DFT results

[LDA] RhNb in P4/mmm, (101) surface, thickness t = 11.4 Å (remark: doubtful: the cells may differ in a second way, such as a distortion that only some of them made, so their differences needn't come from the stated change): workfunction = 4.54 eV
[PBEsol] CoNiGe, (10-10) film, about 11 Å thick (on the ordered crystal's own axes), with Ru for the outermost Co: workfunction = 5.07 eV
[PBEsol] SnPt2Y in P63/mmc, (10-10) surface, thickness t = 3.9 Å: workfunction = 3.88 eV
[HISS] InMgCa in P4/nmm, (100) surface, thickness t = 17.8 Å: workfunction = 3.26 eV
[r2SCAN+rVV10] Rh2ScSi2 in I4/mmm, (100) surface, thickness t = 3.9 Å: workfunction = 4.71 eV
[vdW-DF3-opt1] Sc2Cu2Zn3 in C2/m, (100) surface, 8.3 Å film: workfunction = 3.62 eV
[HSE06] RuMo2V3 in P4/mmm, (110) surface, thickness t = 4.3 Å: workfunction = 4.50 eV
[HSE06] BiSn2Ag in P21/m, (100) surface, thickness t = 7.9 Å: workfunction = 4.04 eV
[r²SCAN] Cu2Pd3Mg, slab model of the (10-10) surface, approx. thickness: 7 Å, orientation: {211} (parent cubic basis), substitution: Au for outermost Cu: workfunction = 4.90 eV
[LDA] Sn2SrGe2, slab model of the (11-20) surface, ca. 10 Å thick, in the ordered crystal's own setting, outermost Sn sites occupied by Pb: workfunction = 3.95 eV
[PBEsol] W3VTa2 in P4/mmm, (110) surface, thickness t = 6.7 Å: workfunction = 4.87 eV
[PBEsol] Au3V in P63/mmc, (0001) surface, thickness t = 4.6 Å (remark: not the ground state): workfunction = 4.92 eV
[PBEsol] fluorite-type Al2Pt, (311) surface, thickness t = 14.2 Å: workfunction = 4.43 eV
[PBEsol+D3(BJ)+SOC] Ba2Ag in P-3m1, (10-10) surface, 16.4 Å film: workfunction = 2.32 eV
[HSE06] Al2Cu3Ti in P63/mmc, (10-10) surface, thickness t = 7.1 Å: workfunction = 4.22 eV
[PBEsol] Ir8Co in I4/mmm, (100) surface, 4.0 Å film: workfunction = 5.03 eV
[HSE06+D3(BJ)] TaSnPt2Se8 in Pm, sheet, 1 layer: workfunction = 5.07 eV
[HSE12] BiSrAs in Cmcm, (001) surface, thickness t = 4.3 Å: workfunction = 4.18 eV
[HSE12] Sc5FeZn4 in P4/mmm, (110) surface, 4.6 Å film: workfunction = 3.37 eV
[HSE06] Al2InZn2, slab model of the (100) surface, ca. 10 Å thick, in the ordered crystal's own setting, outermost In sites occupied by Mg: workfunction = 4.38 eV
[TASK] MnWTa2 in P4/mmm, (110) surface, thickness t = 11.0 Å (remark: doubtful: a missing or small moment may come from starting with too little spin, or none): workfunction = 4.44 eV
[PBEsol] ZrSc4 in I4/m, (110) surface, thickness t = 15.2 Å: workfunction = 3.03 eV
[r2SCAN+rVV10] Ni2BaSi in R-3m, (11-20) surface, thickness t = 12.0 Å: workfunction = 2.79 eV
[HISS] AgAuCaSr in F-43m, (110) surface, thickness t = 5.2 Å: workfunction = 2.46 eV
[r²SCAN] TaMoS2Se2 in P2/m, sheet, 2 layers: workfunction = 5.63 eV
[PBEsol] ZrFeNiSi2 in I-4m2, (100) surface, 5.6 Å film: workfunction = 4.61 eV
[r²SCAN] NiV in P4/nmm, (110) surface, thickness t = 10.4 Å: workfunction = 4.75 eV
[r2SCAN+D3(BJ)] tetragonal CsO2, (001) surface, thickness t = 17.9 Å: workfunction = 4.33 eV
[r²SCAN] Co2CuAl3 in P4/mmm, (110) surface, 6.0 Å film: workfunction = 4.87 eV
[r²SCAN] CuHf6As2 in P-62m, (10-10) surface, thickness t = 12.7 Å: workfunction = 3.87 eV
[r²SCAN] GaNi2Y2 in Immm, (010) surface, thickness t = 5.3 Å: workfunction = 3.72 eV
[r2SCAN+SOC] La3RhIn3Sn2 in P-62m, (10-10) surface, 6.6 Å film: workfunction = 3.46 eV